Simulation summary

DFT (PBEsol) gives Ni₈Co₃(100) (space group C2/m, monoclinic) (film thickness 3.8 Å) a vacuum work function of 4.83 eV.
hybrid DFT (HSE06) gives a neutral Au monovacancy (site 2 of 3) in InAu₃Zr₄ (space group P4/mmm, tetragonal) (32-atom supercell, referenced to the pure elements) (remark: doubtful: it includes the strain energy of another functional's geometry) a ΔEf of 2.75 eV.
DFT (PBEsol) gives a substitutional Cd impurity at the Na site in HgNa₂Se₂ (space group I4/mmm, tetragonal) (sublattice concentration 1/10) a calculated maximum gap around the Fermi energy of 0.450 eV and a calculated E_gap (HOMO-LUMO) of 0.000 eV.
HSE06+D3 predicts that a two-dimensional (2D) nanosheet of ScOCl (space group Pmmn, orthorhombic) (number of layers: 3) has an effective mass of electrons of 1.20 m0.
DFT (LDA) predicts that a substitutional Te impurity at the Se site (6-fold site) in alpha-Bi₂Se₃ (sublattice concentration 1/21) (remark: doubtful: it includes the strain energy of another functional's geometry) has a substitution energy E_sub of 0.56 eV.
rVV10 predicts that a two-dimensional (2D) nanosheet of GaInSeTe (space group P3m1, trigonal) (1 ML) (remark: doubtful) has an E_vac − E_VBM of 5.52 eV.
hybrid DFT (HSE06) predicts that a neutral La monovacancy in La₂CaSi₂ (space group P4/mbm, tetragonal) (30-site supercell) has a near-Fermi-level density of states (DOS, window half-width ≈ 0.4 eV) of 0.443 states/eV per atom.
DFT (r2SCAN) gives a substitutional Zn impurity at the Mg site in MgCaLi₂Cl₆ (space group R3, rhombohedral) (sublattice concentration 1/4) a substitution energy E_sub of 2.58 eV.